## AuNiY (P2₁/c), (001) face, d_slab = 10.3 Å
r2SCAN+rVV10 results
E_surf: 1.7 J/m2

## Rh₄YLaSi₄ (P4/mmm)
HSE results
N(E) within ~0.4 eV of EF: 0.321 states/eV per atom

## Pb8S3Se3Te2 (Pm), neutral Se vacancy (site 1 of 3), 32-atom cell, from the pure elements
r²SCAN results
remark: doubtful: the cells may differ in a second way, such as a distortion that only some of them made, so their differences needn't come from the stated change
ΔEf: 2.5 eV

## IrZn₇Cr (Imm2)
MGGAC results
N(E) within ~0.4 eV of EF: 0.353 states/eV per atom
near-EF spin polarization: 2.65 %
maximum site-projected spin moment: 3.582 μ_B

## GaRh₅Y₆ (C2/m)
r²SCAN results
N(E) within ~0.4 eV of EF: 0.516 states/eV per atom

## AlCuPtTi (F-43m), (110) face, d_slab = 4.3 Å
r²SCAN results
average distance from each atom to its closest neighbor: 2.525 Å
film thickness (nucleus to nucleus): 2.237 Å
separation of the closest pair of atoms: 2.516 Å

## Au2Ag3 (C2/m), (001) surface, 13.6 Å film
vdW-DF-cx results
work function Φ: 4.3 eV

## TiTa4Mo5 (P4/mmm), (110) surface, 4.5 Å film
GGA-PBEsol results
remark: doubtful
N(E) within ~0.2 eV of EF: 1.491 states/eV per atom

## Ta3InB2 (P63/mmc)
r²SCAN results
N(E) within ~0.4 eV of EF: 0.277 states/eV per atom

## AlAg₂F₅, slab model of the (010) surface, ca. 14 Å thick, in the ordered crystal's own setting, outermost F sites occupied by Br
r²SCAN results
calculated Eg (direct): 0.976 eV

## WTa₂Zr₂C₅ (C2/m), neutral vacant zirconium site, 30-atom cell, μi = μi(pure element)
vdW-DF3-opt1 results
remark: doubtful: it includes the strain energy of another functional's geometry
ΔEf: 5.9 eV

## Sn₄Pb₄ZnMgTe₁₀ (Pm)
GGA-PBEsol results
remark: doubtful: the cell and its end members may not have kept one structure
alloy formation enthalpy from the R3m parent compounds MgPb₂Sn₂Te₅ and ZnPb₂Sn₂Te₅: 15.57 meV atom⁻¹

## ZnZr₆Sb₂ (P31m), neutral hydrogen in an interstitial position, simulation box of 27 atoms
optPBE-vdW results
N(E) within ~0.4 eV of EF: 0.680 states/eV per atom

## Hg2SO4 (P2/c)
B3LYP results
calculated maximum bandgap in the neighbourhood of the Fermi energy: 3.419 eV
calculated energy of the lowest unoccupied state relative to the highest occupied state: 3.419 eV

## Sn₃Yb, slab model of the (111) surface, approximately 11 Å thick, with In on the outermost Sn sites
GGA-PBEsol results
work function Φ: 3.7 eV

## ScNa₂KBr₆ (R3), neutral vacant sodium site (site 2 of 2), simulation box of 40 atoms
vdW-DF-C09 results
total magnetization of the cell: 1 μ_B
maximum site-projected spin moment: 0.124 μ_B

## iridium tetrafluoride (IrF₄) (Fdd2), (010) face, d_slab = 9.5 Å
HSE results
EA: 6.7 eV

## CoNbGe (P6₃mc), (11-20) face, d_slab = 6.0 Å
r²SCAN results
N(E) within ~0.2 eV of EF: 0.448 states/eV per atom
near-EF spin polarization: 10.99 %
maximum site-projected spin moment: 1.601 μ_B

## KNaMg2Bi2 (P4mm), neutral Mg-on-Na antisite, 24-atom cell, from the pure elements
GGA-PBEsol results
ΔEf: 1.1 eV

## manganese telluride (MnTe) (I-4m2), selenium-for-tellurium substitution, 1 in every 16 substituted
r²SCAN results
substitution energy E_sub: -0.6 eV

## La2Pd4As3Te (P-4m2), neutral As vacancy (5-fold site), 30-atom cell
HSE results
N(E) within ~0.4 eV of EF: 0.386 states/eV per atom

## CoAgRb₂Cl₆ (Fm-3m), tin-for-cobalt substitution, 1 in every 4 substituted
r²SCAN results
unit-cell parameter a: 10.11 Å
mean dopant-site bond length (CN = 6): 2.443 Å
atomic volume change ΔΩ/Ω0: 6.576 %

## Cu₂Sc₆O (P2₁/c), neutral vacant scandium site (site 2 of 3), 36-atom cell, μi = μi(pure element)
HSE results
remark: doubtful: it includes the strain energy of another functional's geometry
ΔEf: 2.3 eV

## Pb₂Fe₃Ge (P-6m2)
PET-OMat-S (machine-learned potential) results
B0: 69 GPa